First-principles data

rev-vdW-DF2 gives Se2S (space group P2_1) (pressure: 2 GPa) an electron band mass of 0.28 mₑ. r2SCAN predicts that Pb2AgLiS3 (space group Cm) (at the lattice parameters of NaLiPb2S3) has an electron band mass of 0.39 mₑ. HSE06 gives GaAlS2Te (space group Pmm2) (applied [100]–[001] shear of +1.5%) (remark: doubtful) an electron band mass of 0.49 mₑ. HSE06 gives HgAgPS4 (space group I-4) an electron band mass of 0.27 mₑ. Experiment gives Kr (solid, Fm-3m) an electron mass of 0.5 m_e (from Wannier series of methyl iodide impurity, impurity absorption spectra). LDA gives Kr (space group Im-3m) an electron band mass of 0.40 mₑ. LDA predicts that C5H4N2O3Se2 (space group P-1) has an electron band mass of 2.65 mₑ. r2SCAN+D3(BJ) predicts that C6H10BrNPbS2 (space group P-1) (remark: doubtful) has an electron band mass of 1.86 mₑ. WC predicts that SnZnLi2S4 (space group P-42c) has an electron band mass of 0.32 mₑ. Experimentally, Te (P3121) at ambient pressure has an electron mass of 0.08 m_e. r2SCAN+rVV10 gives Te (space group R-3) (at 1.5 GPa) an electron band mass of 0.10 mₑ. HISS gives FePb2C6P6 (space group P-3) an electron band mass of 0.43 mₑ. HSE06 gives TaLaO4 (space group Pbca) ((001) plane strained biaxially by +1.2%) an electron band mass of 0.59 mₑ. WC gives Na2Nb2Se3S (space group P3m1) an electron band mass of 0.52 mₑ. r2SCAN gives Sr3ZnO4 (space group Pm-3m) an electron band mass of 0.15 mₑ. r2SCAN predicts that KCN (space group R3m) (pressure: 20 GPa) has an electron band mass of 0.64 mₑ. HISS predicts that PtCrF6 (space group P-1) (at the lattice parameters of CuPtF6) (remark: doubtful) has an electron band mass of 1.61 mₑ. r2SCAN+D3(BJ) predicts that C18H14N2O2Se2 (space group P2_1/c) has an electron band mass of 6.16 mₑ. rev-vdW-DF2 gives InSeCl7 (space group P1) (remark: doubtful) an electron band mass of 3.73 mₑ. r2SCAN gives ScBiIn2O6 (space group P-6m2) an electron band mass of 0.47 mₑ. PBEsol gives LiAgBa2Te2F2 (space group P-4m2) an electron band mass of 0.30 mₑ. r2SCAN gives LiNaH2S2 (space group Pm) an electron band mass of 0.52 mₑ. PBEsol gives Cd5BeSSe5 (space group P3m1) an electron band mass of 0.08 mₑ. r2SCAN gives SbGaO2Se (space group P4mm) an electron band mass of 0.32 mₑ. HSEsol predicts that HgMgLi2N2 (space group R3m) has an electron band mass of 0.09 mₑ. r2SCAN predicts that BiLiCa (space group P6_3/mmc) has an electron band mass of 0.40 mₑ.